DFT results

Q: What does ωB97M-V//ωB97X-D3(BJ) give for the gas-phase dissociative electron attachment e⁻ + SiMe(OEt) → Si(OEt)⁻ + CH3 (remark: not checked against measurements)?
A: The 0 K thermochemical limit for the reaction is 2.87 eV.

Task: estimate the r²SCAN+rVV10 result for Cl-adsorbed TiN(100) (θ = 8.4 Cl/nm², initially adsorbate-free surface) (surface unit cell of 0.71 nm²).
Answer: N$_{broken}$ (back bonds, per cell) 0.0

Task: estimate the optB88-vdW//r²SCAN+rVV10 result for the reaction O-[C3H9Si]* + Zr(NMe2)4 → O-Zr(NMe2)3* + [C3H9Si]NMe2 (Zr(NMe2)4 = tetrakis(dimethylamido)zirconium) at a full inhibitor layer of (dimethylamino)trimethylsilane (bound by SiMe3(NMe2) + H* → SiC3H9* + C2H7N; 3.0 per nm²) on hydroxylated monoclinic ZrO2(-111), with 4.5 bridging OH per nm² (1.33 nm² cell) (remark: not checked against measurements).
Answer: ΔE$_r$ for forming the adsorbed products from the non-interacting reactants 1.71 eV and reaction energy from the separated reactants to the separated products -0.11 eV

Q: What does HSE06 (partly with r²SCAN force constants) + T-matrix and Boltzmann transport give for a B atom occupying an In lattice site in indium gallium zinc oxide (ZnInGaO$_4$) (R3m, No. 160) (mean over crystal directions, ordered approximant, uncharged defects at 1 x 10^20/cm3, boron relaxed out of the substitutional site, much like a close vacancy–interstitial pair) (remark: the same calculation in r2SCAN missed its lab check; the real, disordered material conducts heat much less well)?
A: The phononic thermal conductivity k$_{ph}$ at 200 K is 24.8 W m-1 K-1, the phononic thermal conductivity k$_{ph}$ at 400 K is 12.8 W m-1 K-1 and the phononic thermal conductivity k$_{ph}$ at 600 K is 8.79 W m-1 K-1.

Q: What does RPBE//r²SCAN+rVV10 give for the reaction Hf(HCOO)3* + HCOOH(g) → Hf(HCOO)4* + H* (on O) at a top Hf atom (originally bonded to 5 O) on bare amorphous HfO2 (1.19 nm² cell) (remark: not checked against measurements; a state may be metastable; one patch of a glass that a learned potential made)?
A: The reaction energy of the ligand's uptake is -1.17 eV.

Task: estimate the rev-vdW-DF2 result for the band of the bend of OH bonded to two Al (the 3rd highest in wavenumber of 3 such; one mode per cell) at the reacting site before the step O-H* + MoOCl4 → O-MoOCl3* + HCl on hydroxyl-terminated α-Al$_2$O$_3$(0001) (15.3 μ-OH/nm²) (1.4 nm² supercell) (remark: not checked against measurements; less sure, as it couples to atoms that were held).
Answer: IR band intensity per simulation cell (electric field along the surface normal) 1.7 km/mol

Task: estimate the HISS result for interstitial oxygen in amorphous indium gallium zinc oxide (In:Ga:Zn = 3:1:1) (remark: a learned potential made the glass; not checked against measurements, and a related check on crystals missed).
Answer: transition energy E(0/-2), standard deviation over sites 0.30 eV and standard deviation over sites of the (0/-2) transition level above the valence band maximum 0.29 eV

Task: estimate the rev-vdW-DF2//r²SCAN+rVV10 result for the removal of one surface atom as Cu(g) on I-adsorbed Cu(111) (θ = 6.1 I/nm², initially adsorbate-free surface) (surface unit cell of 0.66 nm²) (remark: not checked against measurements; an upper bound).
Answer: minimum removal energy over the sites sampled, any ligands coming from the surface 4.09 eV